With DFT-PBE, we obtain for ZrSiC2 (space group P3m1) a density of 4.421 g cm⁻³, a mean nearest-neighbour distance of 1.999 Å, an a of 3.326 Å, a unit-cell edge length c of 11.24 Å and a mean bond length between the Zr site and its 4 nearest neighbours of 2.150 Å.